Calculated properties

[LC-ωPBE-D3(BJ)/SMD//B3LYP-D4] aqueous cleavage of the Sn-O bond of Sn(CH3)(OH)2-OSn(OH)2CH3 (a cluster model of a tin-oxo resist) by Cl⁻, 3 additional explicit H₂O, etchant at 1 mol L⁻¹, path starting with binding of the new group at the metal center (remark: this method missed its lab check; in ωB97M-V/SMD it lies below a neighboring minimum, so is no barrier from that side; includes the metal's uptake of water; the metal may hold too few waters; forms with a further bridge, which can be much lower, were left out): Gibbs energy of the first transition state relative to the separated reactants (Sn-Cl forms, 25 °C) = 9.7 kJ/mol